Calculated properties

We ran transition-state theory on r2SCAN+rVV10 on the reaction Si-H* + Co(iPr-amd)2 → Si-Co(iPr-amd)* + HiPr-amd (ligand exchange on a hydrogen-ended surface; iPr-amd = N,N'-diisopropylacetamidinato) on Si(100)-(2×1), with one H on each dimer atom (1.18 nm² cell) (remark: not checked against measurements; crowded by its periodic images; the products lie above the transition state) and found that its log10 k (s⁻¹) for barrier crossing from the adsorbed state, 100 °C is 5.4, its log10 k (s⁻¹) for barrier crossing from the adsorbed state, 200 °C is 7.1, its log10 k (s⁻¹) for barrier crossing from the adsorbed state, 300 °C is 8.1 and its log10 k (s⁻¹) for barrier crossing from the adsorbed state, 400 °C is 8.9. When the reaction O-H* + O-Fe(iPr-amd)* → (O)2Fe* + HiPr-amd (later ligand exchange; following O-H* + Fe(iPr-amd)2 → O-Fe(iPr-amd)* + HiPr-amd; the grafted Fe is bonded to one O of the surface; iPr-amd = N,N'-diisopropylacetamidinato) on amorphous SiO2 with 4.1 OH per nm² (1.45 nm² cell) is calculated with transition-state theory on RPBE//r2SCAN+rVV10 (remark: r2SCAN+rVV10 missed its lab check on barriers; a lower path may exist; may be largely strain; one patch of a glass that a learned potential made; the products lie above the transition state), the log10 of k in 1/s for the activated step at a temperature of 100 °C is 10.1, the log10 of k in 1/s for the activated step at a temperature of 200 °C is 10.7, the log10 of k in 1/s for the activated step at a temperature of 300 °C is 11.0 and the log10 of k in 1/s for the activated step at a temperature of 400 °C is 11.2. We ran transition-state theory on rev-vdW-DF2//r2SCAN+rVV10 on the reaction N-H* + SiMe4 → N-SiMe3* + CH4 (first ligand exchange) on β-Si3N4(0001) (NH2: 6.0/nm², NH: 6.0/nm²) (1.50 nm² cell) (remark: r2SCAN+rVV10 missed its lab check on barriers) and found that its log10 k for the surface reaction of the adsorbed reactant (k in s⁻¹, 100 °C) is -17.7, its log10 k for the surface reaction of the adsorbed reactant (k in s⁻¹, 200 °C) is -11.4, its log10 k for the surface reaction of the adsorbed reactant (k in s⁻¹, 300 °C) is -7.3 and its log10 k for the surface reaction of the adsorbed reactant (k in s⁻¹, 400 °C) is -4.4. When the etch step (*Ge)2(*GeH)GeF + HF(g) + H2O(g) → (*Ge)2GeF2 + *GeH2 + H2O(g) (HF breaking the Ge-Ge dimer bond, with H2O as the proton's relay) on (2×1)-reconstructed Ge(100) surface with each dimer atom capped by a single H (1.28 nm² cell) is calculated with transition-state theory on r2SCAN+rVV10 (remark: this method missed its lab check on barriers), the log₁₀ of the surface reaction rate constant k (s⁻¹) from the adsorbed state at 25 °C is -9.7 and the log₁₀ of the surface reaction rate constant k (s⁻¹) from the adsorbed state at 250 °C is -0.3. When the reaction BCl3 → BCl2* + Cl* (dissociative adsorption) on α-Al2O3(0001) with no adsorbates (1.37 nm² cell) is calculated with transition-state theory on r2SCAN+rVV10 (remark: this method missed its lab check on barriers), the log10 k (s⁻¹) for barrier crossing from the adsorbed state, 100 °C is 12.0.